{"compound": "GaB4As4Sb", "space_group": "Imm2, no. 44", "method": "r2SCAN", "frequency of the lowest Γ-point optical mode (negative values denote imaginary frequencies) [cm⁻¹]": 83.28}
{"compound": "Li2CaCd2Te4", "space_group": "C2/m", "method": "MACE-MPA-0 (machine-learned potential)", "frequency of the lowest Γ-point optical mode (negative values denote imaginary frequencies) [cm⁻¹]": 35.07}
{"compound": "AgTlSe2", "space_group": "R-3m, no. 166", "method": "r2SCAN", "frequency of the lowest Γ-point optical mode (negative values denote imaginary frequencies) [cm⁻¹]": 38.99}
{"compound": "Ca2OTe", "space_group": "I-42d, no. 122", "method": "PBEsol", "frequency of the lowest Γ-point optical mode (negative values denote imaginary frequencies) [cm⁻¹]": 71.84}
{"compound": "HfTaIn4", "space_group": "P4/mmm, no. 123", "system": "+2% isotropic strain within the (001) plane", "method": "PBEsol", "frequency of the lowest Γ-point optical mode (negative values denote imaginary frequencies) [cm⁻¹]": 62.05}
{"compound": "Zn5MgS6", "space_group": "C2/m, no. 12", "method": "SevenNet-0 (machine-learned potential)", "frequency of the lowest Γ-point optical mode (negative values denote imaginary frequencies) [cm⁻¹]": 51.39}
{"compound": "GaAlP2", "space_group": "R-3m", "system": "+3% biaxial strain in the (0001) plane", "method": "r2SCAN", "frequency of the lowest Γ-point optical mode (negative values denote imaginary frequencies) [cm⁻¹]": 28.53}
{"compound": "cobalt disilicide", "space_group": "P4/mmm, no. 123", "method": "PET-OMat-S (machine-learned potential)", "frequency of the lowest Γ-point optical mode (negative values denote imaginary frequencies) [cm⁻¹]": 193.9}
{"compound": "MgGeAs2", "space_group": "I-42d", "system": "at 1.5 GPa", "method": "Hartree-Fock+SOC", "frequency of the lowest Γ-point optical mode (negative values denote imaginary frequencies) [cm⁻¹]": 103.1}
{"compound": "MgCaScIn", "space_group": "F-43m, no. 216", "method": "PET-OMAD-S (machine-learned potential)", "frequency of the lowest Γ-point optical mode (negative values denote imaginary frequencies) [cm⁻¹]": 119.7}
{"compound": "wurtzite ZnO", "space_group": "P63mc", "system": "+1.5% shear strain between [1-100] and [11-20]", "method": "PBEsol", "frequency of the lowest Γ-point optical mode (negative values denote imaginary frequencies) [cm⁻¹]": 87.69}
{"compound": "ordered Mg0.25Hg0.75Se0.25Te0.75", "space_group": "R3m, no. 160", "system": "+1.6% (0001) biaxial strain, out-of-plane dimension fixed", "method": "SOGGA", "frequency of the lowest Γ-point optical mode (negative values denote imaginary frequencies) [cm⁻¹]": 16.46}
{"compound": "PdNiSn2", "space_group": "P4/mmm, no. 123", "method": "PET-OMat-S (machine-learned potential)", "frequency of the lowest Γ-point optical mode (negative values denote imaginary frequencies) [cm⁻¹]": 54.94}
{"compound": "ordered Ba0.5Sr0.5As", "space_group": "P-6m2, no. 187", "method": "PET-OMAD-S (machine-learned potential)", "frequency of the lowest Γ-point optical mode (negative values denote imaginary frequencies) [cm⁻¹]": 92.60}
{"compound": "CdMg6S7", "space_group": "R3m, no. 160", "method": "PET-MAD-S 1.6+D3(BJ) (machine-learned potential)", "frequency of the lowest Γ-point optical mode (negative values denote imaginary frequencies) [cm⁻¹]": 31.80}
{"compound": "MgSnZn2Te4", "space_group": "I-4, no. 82", "system": "in the CdSnZn2Te4 lattice", "method": "PET-OMAD-S (machine-learned potential)", "frequency of the lowest Γ-point optical mode (negative values denote imaginary frequencies) [cm⁻¹]": 22.60}
{"compound": "In2AlBAs4", "space_group": "Amm2, no. 38", "system": "under 4 GPa", "method": "r2SCAN", "frequency of the lowest Γ-point optical mode (negative values denote imaginary frequencies) [cm⁻¹]": 42.92}
{"compound": "PbGe2SSeTe", "space_group": "I4mm, no. 107", "method": "r2SCAN", "frequency of the lowest Γ-point optical mode (negative values denote imaginary frequencies) [cm⁻¹]": -115.1}
{"compound": "RuNiMgGa", "space_group": "F-43m, no. 216", "method": "PET-OMat-S (machine-learned potential)", "frequency of the lowest Γ-point optical mode (negative values denote imaginary frequencies) [cm⁻¹]": 175.8}
{"compound": "L11 PtCu", "space_group": "R-3m, no. 166", "system": "under 9 GPa", "method": "MACE-MPA-0 (machine-learned potential)", "frequency of the lowest Γ-point optical mode (negative values denote imaginary frequencies) [cm⁻¹]": 111.0}
{"compound": "Fe5In", "space_group": "P-3m1, no. 164", "method": "r2SCAN", "frequency of the lowest Γ-point optical mode (negative values denote imaginary frequencies) [cm⁻¹]": 135.8}
{"compound": "TlNbOBr4", "space_group": "C2, no. 5", "system": "under 2 GPa", "method": "rVV10", "frequency of the lowest Γ-point optical mode (negative values denote imaginary frequencies) [cm⁻¹]": 33.35}
{"compound": "MoPd4", "space_group": "R-3m", "system": "-1.5% biaxial strain in the (0001) plane", "method": "PBEsol", "frequency of the lowest Γ-point optical mode (negative values denote imaginary frequencies) [cm⁻¹]": 55.99}
{"compound": "GePb2Te3", "space_group": "P-3m1", "system": "at 6 GPa", "method": "vdW-DF3-opt1", "frequency of the lowest Γ-point optical mode (negative values denote imaginary frequencies) [cm⁻¹]": 61.69}